Simulation summary

When hexagonal Ti3Tc2Si3C in P63/mcm is calculated with PBEsol, the mean linear thermal expansion coefficient at 300 K (full QHA, PBEsol) is 7.6 10⁻⁶/K and the degree of compensation of positive thermal expansion by NTE modes at T = 300 K, calculated with PBEsol is 0.0 %.

When rhombohedral Pr2MgAu4Hg2 in R-3m is calculated with PBEsol, the mean linear thermal expansion coefficient at 300 K (full QHA, PBEsol) is 17.3 10⁻⁶/K and the degree of compensation of positive thermal expansion by NTE modes at T = 300 K, calculated with PBEsol is 0.0 %.

We ran PBEsol on HoAs in Fm-3m and found that its mean linear thermal expansion coefficient at 300 K (full QHA, PBEsol) is 10.2 10⁻⁶/K and its degree of compensation of positive thermal expansion by NTE modes at T = 300 K, calculated with PBEsol is 0.0 %.

When cubic CoTi2S4 in Fd-3m is calculated with PBEsol, the mean linear thermal expansion coefficient at 300 K (full QHA, PBEsol) is 7.5 10⁻⁶/K and the degree of compensation of positive thermal expansion by NTE modes at T = 300 K, calculated with PBEsol is 10 %.

When tetragonal NaAu2Si2 in I4/mmm is calculated with PBEsol, the mean linear thermal expansion coefficient at 300 K (full QHA, PBEsol) is 18.0 10⁻⁶/K and the degree of compensation of positive thermal expansion by NTE modes at T = 300 K, calculated with PBEsol is 0.0 %.

We ran PBEsol on YPdGe in Imm2 and found that its mean linear thermal expansion coefficient at 300 K (full QHA, PBEsol) is 12.5 10⁻⁶/K and its degree of compensation of positive thermal expansion by NTE modes at T = 300 K, calculated with PBEsol is 0.0 %.

We ran PBEsol on rhombohedral CeCo12B6 in R-3m and found that its mean linear thermal expansion coefficient at 300 K (full QHA, PBEsol) is 7.1 10⁻⁶/K and its degree of cancellation of the positive part of the thermal expansion by negative-γ phonon modes at 300 K with the PBEsol functional is 0.0 %.

When orthorhombic Yb2Hg in Pnma is calculated with PBEsol, the mean linear thermal expansion coefficient at 300 K (full QHA, PBEsol) is 20.7 10⁻⁶/K, the degree of compensation of positive thermal expansion by NTE modes at T = 300 K, calculated with PBEsol is 2 % and the isentropic temperature-pressure coefficient (PBEsol, 300 K) is 10.5 K/GPa.